Relaxed structures from a DFT study of an extra He atom in amorphous Ta4N5

They can include metastable forms, forms that only their symmetry keeps from distorting, and reference structures, such as a clean host or a free molecule. Many lattices were held, and may come from another functional. Learned potentials proposed many of the starting structures, and made any amorphous part.

A cell of the glass with one added He atom (1 He, 65 N and 52 Ta atoms), relaxed in r2SCAN:
118
Lattice="11.1636 0.2478 0.2012 0.2435 11.2191 0.0495 0.196 0.0477 11.1104" pbc="T T T"
N 1.548 8.745 0.134
Ta 1.369 3.409 0.218
N 5.87 4.246 0.19
Ta 11.3 10.577 0.256
N 0.328 1.341 0.391
N 7.831 9.689 0.546
N 3.076 4.635 0.677
N 5.258 6.851 0.671
Ta 3.574 8.376 0.745
N 5.861 1.35 0.834
Ta 4.463 2.831 0.914
N 0.304 5.15 1.029
Ta 7.126 5.706 1.014
N 10.275 8.869 1.087
N 3.666 10.714 1.415
N 8.891 4.772 1.602
Ta 6.416 8.363 1.571
Ta 1.965 0.953 1.709
N 2.312 6.992 1.7
N 0.835 10.576 2.037
N 8.059 0.755 2.109
Ta 0.88 8.399 2.14
N 1.51 3.02 2.216
Ta 10.184 1.036 2.326
He 4.921 4.796 2.283
Ta 10.027 6.676 2.321
Ta 8.956 9.837 2.311
Ta 1.884 5.205 2.51
N 4.546 8.421 2.623
N 4.151 2.41 2.74
Ta 6.332 1.511 2.884
N 6.727 6.472 2.85
N 7.168 9.274 3.297
Ta 3.82 10.19 3.336
N 6.706 3.482 3.401
Ta 8.605 4.128 3.487
N 9.927 8.329 3.479
N 9.874 2.638 3.642
N 5.101 0.164 3.692
N 3.517 5.646 3.767
Ta 0.728 2.588 3.965
N 10.071 10.982 3.975
N 2.136 8.912 4.058
Ta 1.173 10.836 4.106
N 0.9 4.698 4.236
Ta 7.87 7.491 4.161
Ta 5.8 5.162 4.345
N 9.339 5.865 4.286
Ta 3.6 7.618 4.285
Ta 3.944 1.71 4.655
N 7.309 0.924 4.753
Ta 6.581 10.246 5.056
N 4.906 9.07 5.221
Ta 10.19 9.363 5.199
Ta 9.175 1.335 5.332
N 3.053 11.234 5.256
N 2.243 2.729 5.362
Ta 2.734 4.756 5.487
N 0.287 7.516 5.506
N 11.268 1.282 5.631
Ta 6.459 2.77 5.564
N 4.638 3.868 5.593
N 6.494 6.635 5.606
N 8.235 9.034 5.656
N 8.567 3.281 5.789
Ta 10.923 5.984 5.792
Ta 8.072 5.278 6.083
N 3.312 6.853 6.252
Ta 1.794 8.642 6.396
N 4.966 1.385 6.473
Ta 1.704 1.153 6.636
N 1.179 5.098 6.891
Ta 4.99 7.891 6.919
Ta 4.152 10.455 7.04
N 9.436 6.468 7.253
N 10.61 9.612 7.271
N 6.359 10.238 7.253
Ta 8.478 10.044 7.37
N 8.621 0.838 7.454
N 1.883 10.411 7.475
Ta 4.271 3.287 7.594
Ta 6.372 1.058 7.929
Ta 8.722 2.913 7.872
N 7.458 4.669 7.977
N 2.621 2.312 8.111
Ta 2.765 5.934 8.142
N 1.454 7.69 8.142
N 0.33 1.561 8.309
Ta 0.952 3.633 8.328
Ta 10.557 7.811 8.252
Ta 10.971 11.153 8.498
Ta 7.791 6.62 8.559
N 6.107 7.649 8.603
N 4.527 4.915 8.732
N 10.104 4.016 9.037
N 8.697 8.626 8.968
N 5.263 2.237 9.171
N 3.813 10.835 9.176
Ta 2.345 9.261 9.294
Ta 6.64 3.594 9.47
Ta 1.951 1.061 9.668
N 1.549 4.919 9.695
Ta 6.785 9.23 9.737
N 6.832 11.24 9.752
N 3.355 7.278 9.974
N 8.219 2.482 10.098
N 10.835 7.089 10.149
N 9.924 11.309 10.156
Ta 10.275 2.259 10.267
N 8.324 6.001 10.365
Ta 4.529 5.689 10.647
Ta 4.621 0.159 10.783
Ta 10.24 5.202 10.826
Ta 1.563 6.657 10.956
Ta 9.079 7.971 11.008
N 3.202 1.894 11.084
Ta 7.982 0.619 11.222
N 5.486 9.387 11.187

A cell of the glass with one added He atom (1 He, 65 N and 52 Ta atoms), relaxed in r2SCAN:
118
Lattice="11.4578 0.0755 -0.0784 0.0746 11.0263 -0.0759 -0.0789 -0.076 11.0974" pbc="T T T"
N 3.681 3.087 0.038
N 8.678 3.419 -0.019
Ta 6.343 7.709 0.081
Ta 10.765 4.747 0.17
Ta 4.447 5.223 0.215
Ta 9.713 10.13 0.225
N 0.183 6.555 0.521
Ta 0.845 8.632 0.472
N 8.048 8.652 0.551
N 1.482 1.645 0.741
Ta 3.759 8.716 0.7
N 6.581 0.739 0.843
N 3.731 10.704 0.791
N 6.365 5.895 1.049
N 10.389 1.061 1.116
Ta 5.439 2.554 1.051
Ta 9.918 7.604 1.137
N 1.217 4.197 1.236
Ta 8.369 1.763 1.293
Ta 8.236 4.982 1.608
N 0.945 10.051 1.819
N 2.445 7.877 1.878
N 5.541 8.687 1.922
N 7.007 3.337 2.01
N 10.125 4.24 2.018
N 3.54 5.375 2.02
Ta 1.465 6.1 2.036
Ta 0.094 2.559 2.074
Ta 2.966 3.453 2.234
N 4.005 1.711 2.309
N 9.627 9.517 2.309
Ta 5.222 11.016 2.338
Ta 2.254 0.466 2.385
Ta 7.628 8.868 2.616
N 8.68 6.949 2.78
Ta 5.642 4.863 2.888
Ta 10.951 11.005 2.921
N 8.865 1.462 3.26
Ta 1.496 8.872 3.464
N 0.405 6.016 3.637
N 7.699 4.917 3.717
N 6.546 10.221 3.715
Ta 9.822 4.904 3.936
Ta 10.295 8.089 3.912
Ta 7.363 2.801 4.066
N 5.416 6.499 4.078
Ta 5.188 8.539 4.084
N 2.752 3.537 4.233
N 11.321 3.472 4.231
N 1.364 10.861 4.181
Ta 4.488 2.107 4.311
Ta 1.355 1.988 4.615
N 3.237 8.574 4.672
N 8.531 8.812 4.706
N 5.502 3.886 4.847
Ta 7.558 6.882 4.751
Ta 9.975 1.959 4.907
Ta 3.322 10.619 5.033
Ta 1.098 4.938 5.349
N 9.752 6.445 5.333
N 0.553 8.361 5.279
Ta 7.719 10.56 5.312
N 8.745 3.533 5.56
N 6.611 1.613 5.744
Ta 11.434 10.483 5.732
N 3.092 1.577 5.817
N 2.97 5.713 5.862
N 6.058 8.089 5.882
N 9.357 0.323 6.024
Ta 5.139 6.184 6.135
Ta 2.354 7.533 6.179
N 0.263 1.434 6.292
Ta 3.293 3.616 6.312
N 7.135 5.684 6.369
Ta 6.535 3.652 6.626
Ta 11.019 7.361 6.773
N 11.384 4.862 6.859
Ta 9.291 4.983 6.934
N 1.942 10.148 6.857
N 4.574 10.601 6.946
N 7.314 10.111 7.146
N 4.831 4.567 7.489
N 10.755 9.425 7.463
Ta 5.973 0.989 7.64
N 4.13 7.521 7.57
Ta 2.968 0.806 7.723
Ta 0.241 2.882 7.727
Ta 5.593 9.125 7.717
Ta 9.25 10.832 7.925
N 1.288 7.448 7.996
N 2.382 2.869 8.148
N 9.592 6.737 8.097
N 7.999 4.134 8.333
N 10.481 1.28 8.452
Ta 1.102 9.499 8.618
N 7.694 1.182 8.899
Ta 4.389 3.289 8.966
Ta 2.993 6.995 9.095
N 4.552 1.183 9.237
Ta 9.108 2.664 9.213
N 1.763 0.304 9.32
He 0.187 5.743 9.257
N 6.995 6.846 9.427
N 8.651 9.642 9.485
Ta 8.791 7.596 9.581
N 11.156 3.412 9.706
N 2.878 5.084 9.721
N 5.7 9.255 9.771
Ta 7.372 4.918 10.052
N 2.299 8.601 10.136
Ta 6.985 10.752 10.068
N 11.347 10.061 10.192
Ta 11.364 1.107 10.341
Ta 1.719 3.463 10.357
N 5.788 3.801 10.414
Ta 3.042 0.984 10.627
N 4.328 7.053 10.686
N 9.026 5.951 10.96

A cell of the glass with one added He atom (1 He, 65 N and 52 Ta atoms), relaxed in r2SCAN:
118
Lattice="11.4578 0.0755 -0.0784 0.0746 11.0263 -0.0759 -0.0789 -0.076 11.0974" pbc="T T T"
N 3.656 3.093 0.025
Ta 6.353 7.715 0.102
Ta 4.429 5.234 0.215
Ta 10.723 4.76 0.279
Ta 9.734 10.101 0.265
N 0.256 6.597 0.373
Ta 0.815 8.61 0.42
N 8.087 8.643 0.543
Ta 3.768 8.727 0.678
N 1.485 1.612 0.767
N 3.745 10.715 0.783
N 6.667 0.762 0.893
Ta 5.466 2.554 1.003
N 10.406 0.991 1.121
N 6.339 5.91 1.054
Ta 9.913 7.505 1.201
Ta 8.478 1.925 1.292
N 1.18 4.151 1.293
Ta 8.247 5.037 1.629
N 2.43 7.883 1.813
N 0.945 10.025 1.835
N 5.544 8.69 1.914
N 6.957 3.35 2.038
N 9.865 3.765 1.968
N 3.503 5.382 1.998
Ta 1.449 6.1 1.973
Ta 0.068 2.515 2.105
Ta 2.98 3.45 2.24
N 4.041 1.719 2.304
N 9.639 9.503 2.316
Ta 5.241 11.009 2.313
Ta 2.262 0.448 2.395
Ta 7.623 8.867 2.604
N 8.561 6.993 2.781
Ta 5.661 4.873 2.891
Ta 10.959 10.986 2.95
N 8.888 1.484 3.324
Ta 1.478 8.819 3.449
Ta 10.172 5.256 3.501
N 7.792 4.896 3.728
N 0.697 6.13 3.737
N 6.531 10.212 3.723
Ta 10.274 8.117 3.954
Ta 7.364 2.801 4.071
N 5.433 6.493 4.089
Ta 5.207 8.536 4.121
N 2.795 3.517 4.231
N 11.335 3.56 4.151
N 1.352 10.847 4.173
Ta 4.509 2.066 4.327
Ta 1.376 2.006 4.618
Ta 7.596 6.838 4.742
N 3.229 8.548 4.664
N 8.506 8.814 4.718
N 5.516 3.862 4.822
Ta 9.966 2.031 4.956
Ta 3.279 10.596 5.051
N 9.784 6.415 5.289
N 0.538 8.394 5.313
Ta 7.723 10.588 5.301
Ta 1.093 4.94 5.393
N 6.543 1.553 5.71
N 8.596 3.375 5.733
Ta 11.443 10.5 5.747
N 3.095 1.563 5.824
N 2.98 5.689 5.894
N 6.06 8.075 5.902
N 9.373 0.339 6.012
Ta 5.157 6.169 6.154
Ta 2.355 7.509 6.186
N 0.254 1.482 6.278
Ta 3.311 3.608 6.311
N 7.147 5.653 6.361
Ta 6.559 3.586 6.601
Ta 11.008 7.372 6.773
N 1.933 10.179 6.848
N 11.328 4.811 6.863
Ta 9.229 4.949 6.906
N 4.566 10.57 6.97
N 7.316 10.122 7.134
N 4.845 4.559 7.502
N 10.745 9.431 7.464
N 4.125 7.514 7.575
Ta 2.982 0.808 7.736
Ta 5.975 0.964 7.656
Ta 5.607 9.116 7.74
Ta 0.255 2.884 7.766
Ta 9.245 10.827 7.916
N 9.539 6.739 8.027
N 1.28 7.473 7.995
N 2.376 2.875 8.16
N 7.986 4.162 8.335
N 10.462 1.272 8.463
Ta 1.101 9.515 8.621
N 7.69 1.167 8.912
Ta 4.364 3.29 8.96
Ta 2.981 7.014 9.107
N 4.562 1.195 9.248
Ta 9.097 2.658 9.213
He 0.163 5.724 9.186
N 1.763 0.325 9.314
N 6.992 6.879 9.41
N 8.672 9.647 9.491
Ta 8.793 7.588 9.563
N 11.119 3.444 9.737
N 2.831 5.109 9.737
N 5.718 9.276 9.8
Ta 7.344 4.932 10.011
N 2.313 8.646 10.134
Ta 7.024 10.753 10.112
N 11.344 10.067 10.179
Ta 11.374 1.112 10.345
Ta 1.667 3.516 10.391
N 5.76 3.826 10.406
Ta 3.016 1.001 10.65
N 4.342 7.059 10.665
N 9.013 5.975 10.924
N 8.449 3.401 11.005
